DFT results

We ran r2SCAN on niobium trialuminide (space group I4/mmm, #139) (D0₂₂, (001)[010] shear, other stress components relaxed) (remark: past the first instability in r2SCAN) and found that its shortest interatomic distance d(Nb–Al) at the highest stress for pairs that were neighbours before straining is 2.65 Å, its length of the longest original Nb–Al bond at the stress maximum is 3.60 Å, its smallest aluminum–aluminum separation at maximum stress between atoms that were neighbours at zero strain is 2.62 Å and its maximum Al-Al distance at maximum stress among pairs that are neighbors at zero strain is 3.43 Å.